First-principles data

Task: estimate the vdW-DF3-opt1 result for In2AlAs2Sb [P-3m1].
Answer: density of states within about 0.2 eV of the Fermi level 0.470 states/eV per atom